Crystal	Case	Method	Remark	Result
amorphous Al2O3 with 7.2 OH per nm²	reaction MoCl5 → MoCl4* + Cl* at a full inhibitor layer of CF3C2H4SH (bound by CF3C2H4SH + OH* → C3H4SF3* + H2O; 2.7 per nm²), less one molecule per cell,, 1.11 nm² cell	HSE06-D3(BJ)//r²SCAN+rVV10	not checked against measurements; from a constrained structure, not a true saddle; one patch of a glass that a learned potential made; the slab has a lower form	ΔETS (vs. separated reactants) -0.60 eV; barrier height measured from the adsorbed state 1.44 eV; ETS(inhibited) − ETS(uninhibited), each at its best site 1.37 eV
clean (110) facet of W	reaction [C4H11O3P]* + Mo(CO)6 → [C4H11O3P]Mo(CO)5* + CO at a full inhibitor layer of butylphosphonic acid (bound by BuPO3H2 → PC4H10O3* + ½ H2; 5.4 per nm²), 1.48 nm² cell	r²SCAN+rVV10	not checked against measurements; from a constrained structure, not a true saddle	ΔETS (vs. separated reactants) 4.93 eV; barrier height measured from the adsorbed state 5.48 eV
a-SiO2 slab with 4.1 surface OH per nm²	reaction [C4H12NSi]* + Mo(C6H6)2 → [C4H12NSi]Mo(C6H6)* + C6H6 at a full inhibitor layer of bis(dimethylamino)dimethylsilane (bound by SiMe2(NMe2)2 + H* → SiC4H12N* + C2H7N; 2.1 per nm²), less one molecule per cell,, 1.45 nm² cell	optB88-vdW//r²SCAN+rVV10	not checked against measurements; a structure isn't fully relaxed; from a constrained structure, not a true saddle; one patch of a glass that a learned potential made; the reference layer relaxed to a lower form; the slab has a lower form	ΔETS (vs. separated reactants) 1.62 eV
a-HfO2 slab with 6.7 surface OH per nm²	reaction [C4H4N]* + HfCl4 → Cl* + [C4H4N]HfCl3 at a full inhibitor layer of pyrrole (bound by pyrrole + OH* → C4H4N* + H2O; 3.3 per nm²), less one molecule per cell,, 1.19 nm² cell	optB88-vdW//r²SCAN+rVV10	not checked against measurements; from a constrained structure, not a true saddle; one patch of a glass that a learned potential made; the products lie above the transition state	ΔETS (vs. separated reactants) -0.87 eV
clean (0001) facet of Ru	reaction [C2H3O2]* + HfCp(OMe)3 → OMe* + [C2H3O2]Hf(C5H5)(OMe)2* (HfCp(OMe)3 = (cyclopentadienyl)trimethoxohafnium) at a full inhibitor layer of acetic acid (bound by AcOH → C2H3O2* + ½ H2; 7.6 per nm²), 1.57 nm² cell	rev-vdW-DF2//r²SCAN+rVV10	not checked against measurements; from a constrained structure, not a true saddle; its electronic state is in doubt	ΔETS (vs. separated reactants) 4.94 eV; barrier height measured from the adsorbed state 5.38 eV
bare TiN(100)	reaction CoCp(CO)2 → Co(CO)2* + C5H5* (CoCp(CO)2 = dicarbonyl(cyclopentadienyl)cobalt), 1.16 nm² cell	r²SCAN+rVV10	this method missed its lab check on barriers; a higher saddle may lie on the way; a lower path may exist; the saddle may be that of another motion	ΔETS (vs. separated reactants) -0.93 eV
a-Si3N4 with 4.3 NH2/nm² and 4.3 NH/nm²	reaction [C6H4N3]* + MoCl5 → Cl* + [C6H4N3]MoCl4 at a full inhibitor layer of benzotriazole (bound by benzotriazole + NH2* → C6H4N3* + NH3; 3.4 per nm²), less one molecule per cell,, 1.16 nm² cell	HSE06-D3(BJ)//r²SCAN+rVV10	not checked against measurements; its edge-sharing tetrahedra may be unusually reactive; one patch of a glass that a learned potential made; the slab has a lower form	ΔETS (vs. separated reactants) -0.26 eV; barrier height measured from the adsorbed state 1.18 eV; reaction energy to the adsorbed products, relative to the separated reactants -0.88 eV; reaction energy between isolated reactants and isolated products 0.29 eV
clean (110) facet of Mo	reaction [C4H4N]* + Mo(CO)6 → [C4H4N]Mo(CO)5* + CO at a full inhibitor layer of pyrrole (bound by pyrrole → C4H4N* + ½ H2; 4.6 per nm²), 1.54 nm² cell	rev-vdW-DF2//r²SCAN+rVV10	not checked against measurements	ΔETS (vs. separated reactants) 0.58 eV; barrier height measured from the adsorbed state 1.07 eV; reaction energy to the adsorbed products, relative to the separated reactants 0.06 eV; reaction energy between isolated reactants and isolated products 0.08 eV